Computed values

Li2Cu2O3 (Ama2) by r²SCAN → energy of formation -1.31 eV/atom
Cu₃Zn₃In (#11) by r²SCAN → energy of formation -0.09 eV/atom
HgCd2BeTe4 (Pc) by r2SCAN+rVV10 → energy of formation -0.40 eV/atom
ScRuMoO₆ (#113) by r²SCAN → energy of formation -2.24 eV/atom
TiSn₂O₄ (#12) by r²SCAN → energy of formation -2.13 eV/atom
RaSnWO₆ (#62) by r²SCAN → energy of formation -2.40 eV/atom
MgThN₂ (#156) by r²SCAN → energy of formation -1.36 eV/atom
Co3Ga2 (I4/mmm) by r²SCAN → energy of formation -0.11 eV/atom
plumbic oxide (#137) by r²SCAN → energy of formation -0.91 eV/atom; vs experiment: PbO2 (tetragonal, P42/mnm): formation enthalpy -277.4 kJ/mol (298 K)
Sr₆Sn₂NF (#225) by r2SCAN+rVV10 → energy of formation -1.38 eV/atom
Hf₃In₂Ga (#2) by r²SCAN → energy of formation -0.36 eV/atom
CrV2O2F4 (Pmn21) by r2SCAN+U → energy of formation -2.80 eV/atom
Y₂Zn₂O₅ (#14) by r²SCAN → energy of formation -2.81 eV/atom
Y₂Be₂[B₂O₆(OH)](OH)₃ (#4) by r²SCAN → energy of formation -2.56 eV/atom
Li₉Fe₆V(PO₄)₈ (#6) by r2SCAN+U → energy of formation -2.42 eV/atom
PdSc₂O₄ (#130) by r²SCAN → energy of formation -2.82 eV/atom